{"formula": "Ge DB backed by three O atoms near the Ge(001)/GeO₂ interface", "case": "3.7 Å into the amorphous GeO2 from interface 2, total charge 0, reaction: Ge-H + NH3 → Ge-NH2 + H2", "xc": "DFT-r2SCAN", "remark": "one path at one site in one model; the bonds that change differ from those named; more than one step, with one saddle converged; the products have a lower arrangement; not checked against measurements", "reverse barrier [eV]": 0.98}
{"formula": "gas-phase formation of TiH₃F and SiH₃F from TiH₂F₂ and SiH₄ via ligand exchange", "xc": "r2SCAN-D4//ωB97X-D3(BJ)", "remark": "not checked against measurements", "reaction enthalpy at 298 K [kJ/mol]": 120.6}
{"formula": "germanium (100)-(2×1) surface with one OH group and one hydrogen atom per dimer and the groups lined up on one side of the row", "case": "band of the C-C stretch of CH3 bonded to C (mixed with the N-C stretch of CH3 bonded to N; the highest in wavenumber of 3 such; one mode per cell) at the reacting site after the step O-H* + Hf(NEtMe)4 → O-Hf(NEtMe)3* + HNEtMe, in-plane cell area of 1.3 nm²", "xc": "DFT-PBEsol", "remark": "not checked against measurements; the product may have lower forms; rough, from few k-points", "infrared intensity (per cell, summed over both in-plane directions) [km/mol]": 40}
{"formula": "aqueous conversion of [Fe(C5H8NO4)(OH)(H2O)3]⁺ (octahedral, sextet, ligand bound by 1 amine N and 1 carboxyl O, protonated at carboxyl O) to [Fe(C5H8NO4)(OH)(H2O)3]⁺ (octahedral, sextet, ligand bound by 2 carboxyl O, protonated at amine N)", "case": "ligand, in any protonation state: L-glutamate", "xc": "r2SCAN-D4/SMD//B3LYP-D4 with no outer waters", "remark": "not checked against measurements", "standard Gibbs energy change at 25 °C [kJ/mol]": -8.7}
{"formula": "a layer of atomic F on the Rh(100) surface", "case": "5.2 F atoms/nm²", "xc": "rev-vdW-DF2", "remark": "this method missed its lab check on pure metals", "mean adsorption energy per F atom (F taken from gaseous HF minus ½ H2, negative if exothermic) [eV]": -0.20}
{"formula": "protonolysis reaction Ti(NH₂)Cl₃(g) + NH₃(g) → Ti(NH₂)₂Cl₂(g) + HCl(g)", "xc": "ωB97X-D3(BJ)", "Ti-Cl distance (reacting bond in the first reactant) [Å]": 2.18, "Ti-Cl Mayer bond order (reacting bond in the first reactant)": 1.13, "Hirshfeld charge on the Ti in the first reactant [e]": 0.47, "H-N distance (reacting bond in the second reactant) [Å]": 1.01, "H-N Mayer bond order (reacting bond in the second reactant)": 1.00}
{"formula": "YAl3N4", "sg": "Cm", "case": "Sr on Al's site, an ordered alloy, on the 2a site with 4 N neighbours at a mean 1.96 Å", "xc": "DFT-HSE06", "remark": "a lower state may be missing; not checked against measurements", "zero phonon line (electron capture at charge 0) [eV]": 3.25, "relaxation energy (electron capture at charge 0) [eV]": 0.60, "mean phonon energy (electron capture at charge 0) [meV]": 65, "lower bound on the Huang Rhys factor (electron capture at charge 0)": 9.2, "classical barrier to nonradiative capture (electron capture at charge 0) [eV]": 2.94, "emission peak if radiative (electron capture at charge 0) [eV]": 2.65}
{"formula": "decomposition of surface-bound RuCl₄ to surface-bound RuCl₃ and Cl on Ru(0001) with 13.8 coadsorbed Al atoms per nm²", "case": "in-plane cell area 1.02 nm²", "xc": "harmonic transition-state theory on optB88-vdW//rev-vdW-DF2", "remark": "the same calculation in rev-vdW-DF2 missed its lab check on clean surfaces' barriers; may be too fast, as any rise to the separated fragments isn't counted; further bonds break past the saddle", "log10 of the forward rate constant in s⁻¹ (200 °C)": 9.2, "log10 of the forward rate constant in s⁻¹ (300 °C)": 9.9, "log10 of the forward rate constant in s⁻¹ (400 °C)": 10.4, "log10 of the reaction probability per collision from the gas (300 °C)": 0.0}